Q: What does r²SCAN give for Sn at the Σ3 (111)[1-10] symmetric tilt grain boundary in fcc Ir (substituting for Ir 2.2 Å from the boundary plane, one solute atom per 0.77 nm²) (remark: this method missed its lab check)?
A: The segregation energy from a substitutional site in bulk Ir (negative if bound) is -0.10 eV.